First-principles data

Q: What does strained cells' stresses (r2SCAN) give for Ag2CdGeSe4 (I-4) (temperature: 600, bands: hse06, carriers: electrons, doping: 19)?
A: The input longitudinal modulus for the AMSET calculation is 69 GPa.

Task: estimate the strained cells' stresses (r2SCAN) result for NaAs (P212121).
Answer: input longitudinal modulus for the AMSET calculation 40 GPa

Task: estimate the strained cells' stresses (r2SCAN) result for cubic antiperovskite Ca3BiN (temperature: 600, bands: hse06, carriers: electrons, doping: 19).
Answer: input longitudinal modulus for the AMSET calculation 128 GPa

Q: What does strained cells' stresses (r2SCAN+rVV10) give for Mg3TeSe2 (Cmc21) (temperature: 600, bands: hse06, carriers: holes, doping: 19)?
A: The input longitudinal modulus for the AMSET calculation is 67 GPa.

Task: estimate the strained cells' stresses (r2SCAN+rVV10) result for Al1 Cu2 Ga1 Te4 (No. 82).
Answer: input longitudinal modulus for the AMSET calculation 95 GPa

Task: estimate the strained cells' stresses (r2SCAN+rVV10) result for Bi1 In1 S3 (No. 11) (temperature: 600, bands: hse06, carriers: electrons, doping: 19).
Answer: input longitudinal modulus for the AMSET calculation 71 GPa

Task: estimate the strained cells' stresses (r2SCAN+rVV10) result for ordered Mg0.6Hg0.4Se (No. 119).
Answer: input longitudinal modulus for the AMSET calculation 72 GPa

Q: What does strained cells' stresses (r2SCAN+rVV10) give for Be1 Cd3 S4 (No. 31) (temperature: 900, bands: hse06, carriers: holes, doping: 19)?
A: The input longitudinal modulus for the AMSET calculation is 102 GPa.